{"compound": "ScSb3Se4Te2", "space_group": "Cm", "system": "-3% uniaxial strain along [010]", "method": "HSE06+D3", "theoretical band gap [eV]": 0.94}
{"compound": "elemental nitrogen (N)", "space_group": "Pa-3", "method": "r2SCAN+rVV10", "volume [Å^3/atom]": 19.6}
{"compound": "ScSiSe3", "space_group": "P-31m", "method": "HSE06+D3", "bulk modulus [GPa]": 24}
{"compound": "cubic perovskite barium metasilicate", "method": "DFT (LDA)", "electron band mass [m₀]": 0.24}
{"compound": "B2Cl3I3", "space_group": "P-6", "system": "at 1.5 GPa", "method": "HSE06+D3", "volume [Å^3/atom]": 31.2}
{"compound": "V9Ir", "space_group": "C2/m", "method": "DFT-PBEsol", "enthalpy of formation [eV per atom]": -0.23}
{"compound": "oxygen (O)", "space_group": "R-3m", "system": "pressure: 1.5 GPa", "method": "HSE06+D3(BJ)", "theoretical band gap [eV]": 3.58}
{"compound": "LaCu2BiO2Se2", "space_group": "Cmm2", "method": "DFT-PBEsol", "enthalpy of formation [eV per atom]": -1.37}